Calculated properties

a-InGaZnO4 (cooling rate 270 K/ps), In atom (neighbours O at 2.05, 2.14, 2.17, 2.22 and 2.27 Å; nearest metal In at 3.22 Å; 4.26 Å from the defect) at an O vacancy (charge +1; the missing O was bonded to 3 In and 1 Ga; nearest metals In at 1.5 Å, In at 2.1 Å, In at 2.4 Å, Ga at 2.8 Å and In at 3.6 Å) by DFT (r2SCAN) (remark: not checked against measurements; a learned potential made the glass; this method's Ga and In couplings were 30 to 70% too small in two measured radicals; the isotropic part lacks core polarization; this form is never the stable one in HSE06) → isotropic hyperfine constant A_iso of ¹¹⁵In 169 MHz, principal ¹¹⁵In hyperfine coupling constant of least magnitude 164 MHz, ¹¹⁵In A-tensor principal value (middle by absolute value) 165 MHz, largest-magnitude eigenvalue of the In-115 hyperfine matrix 176 MHz
NbCl5 adsorbed at the hydroxylated (001) surface of anatase TiO2, with a terminal OH density of 4.7 nm⁻², molecular adsorption, coverage 0.78 nm⁻² by ωB97M-V//r2SCAN+rVV10 (remark: not checked against measurements; the real surface's reconstruction is left out) → binding energy to the surface (negative if bound) -1.50 eV
cyclo[SiSiSi] adsorbed on Ru(10-15) by RPBE//rev-vdW-DF2 (remark: the same calculation in rev-vdW-DF2 missed its lab check; an adsorbate's atoms are at most weakly bonded to each other) → ΔE_form (ref. SiH4(g) and H2(g)) -4.59 eV
YF3(010), ligand transfer F* + SiCl2(CH3)2 → Cl* + SiFCl(CH3)2, which hands Cl to a top Y atom (originally bonded to 8 F), 1.66 nm² cell by r2SCAN+rVV10 (remark: this method missed its lab check on barriers; a higher saddle may lie on the way; the saddle covers only a later part of the step; the saddle covers only part of the step) → energy barrier of the back reaction from the adsorbed products 1.09 eV
CsCl-type RuAl(110) carrying a lone Cl adsorbate in every surface cell, slab supercell with a 101 Å² surface area per side by PBEsol + Boltzmann transport (remark: the same calculation in r2SCAN missed its lab check on pure metals) → complement of the specularity parameter, 1 - p (0 for specular scattering) 0.522, excess resistivity × film thickness per surface, thick-film limit, mean over current directions 5.68 μΩ cm nm, (ρ − ρ_bulk)·d per surface of a thick film, current parallel to [001] 1.79 μΩ cm nm, (ρ − ρ_bulk)·d per surface of a thick film, current parallel to [1-10] 9.58 μΩ cm nm, effective diffuse-scattering area per defect 10.4 Å², Δ(ρt)/n_d with n_d in nm⁻² (clean surface as reference) 1.13 μΩ cm nm
wurtzite ZnO with Mg on 50% of the cation sites, (0001) film at +1% biaxial strain, one quasi-random Zn24Mg24O48 cell, uniform polarization reversal through the layered hexagonal structure by DFT-LDA (remark: the same calculation in r2SCAN+rVV10 missed its lab check; real films switch at far lower fields) → intrinsic coercive field from max. dE/dP along the path, forward switching 16.8 MV/cm, intrinsic coercive field for backward switching, from the steepest slope of the energy path 16.8 MV/cm
Si (Fd-3m), ordered alloy with As on 1 of 32 Si sites, neutral Si31As cell of symmetry I-43m, in tension along [111], other stresses relaxed by DFT (PBEsol) → true stress in tension at 1% strain 1.40 GPa, true stress in tension at 2.5% strain 3.62 GPa, true stress in tension at 5% strain 7.47 GPa, true stress in tension at 7.5% strain 11.2 GPa, true stress in tension at 10% strain 14.4 GPa, true stress in tension at 12.5% strain 16.8 GPa
methylated a-SiO2 (SiOCH model) with 2.8 Si-CH3 and 1.4 OH per nm², ethanol adsorbed, cell footprint 1.45 nm², gas pressure set to 10 Pa by transition-state theory on r2SCAN+rVV10 (remark: not checked against measurements; one patch of a glass that a learned potential made; the slab may have a lower form) → log10(equilibrium coverage) of the molecularly adsorbed species at 250 °C, as a fraction of sites and with reactions neglected -5.6
cobalt monoaluminide (Pm-3m), self-supporting film (orientation (100), thickness 1.84 nm), 13 atomic layers thick, Al-terminated top and bottom, current in the [011] direction at 300 K by DFT (PBEsol) (remark: not checked against measurements) → ballistic conductance per unit width G/W 12.8 G₀/nm, ballistic conductance per unit cross-sectional area 0.542 ×10¹⁵ S/m², ballistic G/A as a fraction of the bulk value 1.24, (σ/τ)/(σ/τ)_bulk at equal constant τ 1.12, majority-spin ballistic conductance fraction G_maj/(G_maj + G_min) 67 %
gaseous HfCl4(CO)⁺, doublet, cation of: carbonyltetrachlorohafnium by ωB97X-D3(BJ) → energy of zero-point vibrations 0.334 eV, min. harmonic vib. freq. 45 cm^-1, highest harmonic frequency ω_max 2362 cm^-1
regular silicon-silicon bond near the interface of SiO2 on Si(001), 0.2 Å into the amorphous SiO2 from interface 2, total charge +1, reaction: Si-H-Si → Si-Si + H on a nearby anion by r2SCAN + harmonic transition-state theory (remark: one path at one site in one model; the products have a lower arrangement; only H's modes are counted; no tunnelling; not checked against measurements) → deuterium kinetic isotope effect (k_H/k_D) for the backward reaction at 125 °C 5.1, deuterium kinetic isotope effect (k_H/k_D) for the backward reaction at 400 °C 2.7
the reaction Ti(cyclo[CCHCHCHCH])Cl3* → TiCl3* + cyclo[CCHCHCHCH]* on Al-terminated Al3Ti(110) by harmonic transition-state theory on RPBE//rev-vdW-DF2 → log10 of the rate constant of the forward reaction in s⁻¹ at 200 °C 7.3, log10 of the rate constant of the forward reaction in s⁻¹ at 300 °C 8.4, log10 of the rate constant of the forward reaction in s⁻¹ at 400 °C 9.1, log10 of the site-normalized backward rate constant in s⁻¹ at unit coverages, 300 °C 10.9